A surface Ti atom (bonded to 5 N, and to Cl of the adsorbate; level with the adsorbate-free surface's top heavy atom; one of 4 alike) beside intact adsorbed TaCl5 on clean (100)-oriented TiN surface (0.86 nm⁻² coverage) was studied in r²SCAN ΔSCF on r²SCAN+rVV10 geometries (remark: its lab check passed, but had no case like this; its calibration, in a metal, may not carry over), where its BE(Ti 2p3/2) relative to the Fermi edge with single-line experimental calibration equals 454.93 eV.

Within PBEsol ΔSCF on r²SCAN+rVV10 geometries, a surface Ti atom (bonded to H and 7 Si, and to Si of the adsorbate; 0.1 Å above the adsorbate-free surface's top heavy atom) beside intact adsorbed SiH4 on clean (001) face of TiSi2 in the C54 structure (0.64 nm⁻² coverage) (remark: its lab check passed, but had no case like this; the thin slab distorts; the surface is metastable, as it has a lower form; its calibration, in a metal, may not carry over) is found to have a BE(Ti 2p3/2) relative to the Fermi edge with single-line experimental calibration of 453.83 eV.